Simulation summary

Sr<sub>2</sub>CuAu<sub>4</sub>Si<sub>3</sub> (space group P-4m2) by r2SCAN meta-GGA → imaginary part of the interband dielectric function at 0.5 eV 65, imaginary part of the interband dielectric function at 0.75 eV 32, imaginary part of the interband dielectric function at 1 eV 18, imaginary part of the interband dielectric function at 1.25 eV 14, imaginary part of the interband dielectric function at 1.5 eV 16, imaginary part of the interband dielectric function at 2 eV 15
LaMgZn<sub>4</sub> (space group P6/mmm) by r2SCAN meta-GGA → imaginary part of the interband dielectric function at 0.5 eV 45, imaginary part of the interband dielectric function at 0.75 eV 53, imaginary part of the interband dielectric function at 1 eV 46, imaginary part of the interband dielectric function at 1.25 eV 26, imaginary part of the interband dielectric function at 1.5 eV 21, imaginary part of the interband dielectric function at 2 eV 19